{"formula": "Sr₂CaTe₃", "sg": "P-3m1", "case": "p-type carriers", "xc": "HSE06 with spin–orbit coupling", "Seebeck coefficient at 900 K (doping 1e+18 per cm³) [μV/K]": 600, "Seebeck coefficient at 900 K (doping 1e+19 per cm³) [μV/K]": 402, "Seebeck coefficient at 900 K (doping 1e+20 per cm³) [μV/K]": 212, "Seebeck coefficient at 900 K (doping 1e+21 per cm³) [μV/K]": 68}
{"formula": "TiSi₂ (010) (Fddd)/monoclinic BiSe₂ (100) interface", "xc": "r²SCAN+rVV10 with HSE06 band edges", "remark": "this method failed a lab check: a barrier's change between two metals on one substrate", "electron barrier [eV]": 0.67, "hole barrier [eV]": 0.03}
{"formula": "ordered MgTe₀.₂₅Se₀.₇₅", "sg": "R3m", "xc": "r²SCAN with spin–orbit coupling", "undoped conductivity over relaxation time (900 K) [×10¹⁸ per Ω m s]": 1.8e-05}
{"formula": "La₂FeRuSi₂", "sg": "P-4m2", "xc": "r²SCAN with spin–orbit coupling", "orbital moments (spins along c, Fe) [μB]": 0.022, "orbital moments (spins along a, Fe) [μB]": 0.049}
{"formula": "anatase TiO₂", "sg": "I4₁/amd", "case": "O interstitial, at the chemical potential limit most favorable to the defect", "xc": "r²SCAN with HSE06 band edges", "remark": "further charges may be stable", "formation energy with Fermi level at valence band top (charge +3) [eV]": -0.84, "formation energy with Fermi level at valence band top (charge +2) [eV]": 0.29}
{"formula": "Cs3AgHg2F9", "sg": "P-3m1", "xc": "DFT-r2SCAN", "field gradient Vzz (Hg) [×10²¹ V/m²]": -0.71, "field gradient's asymmetry (Hg)": 0.00, "quadrupole coupling size (Hg) [MHz]": 6.66, "highest NQR line (Hg) [MHz]": 3.33}
{"formula": "Bi₂Cu₂O₂TeS", "sg": "P4mm", "xc": "r²SCAN with spin–orbit coupling", "remark": "The undoped crystal's own electrons and holes change the coefficient by 10 μV/K or more up to 10²⁰ per cm³ at 300 K, up to 10²⁰ at 600 K and up to 10²¹ at 900 K, and the second set's often at heavier doping and lower temperature too. Those values hang on the gap, and on giving electrons and holes the same relaxation time. r2SCAN usually makes a gap too narrow. HSE06 gives these bands a gap of 0.27 eV", "undoped Seebeck coefficient (900 K) [μV/K]": 5}
{"formula": "Ca₂NbPt₄Ge₃", "sg": "P-4m2", "xc": "DFT-r2SCAN", "field gradient Vzz (Nb) [×10²¹ V/m²]": 0.26}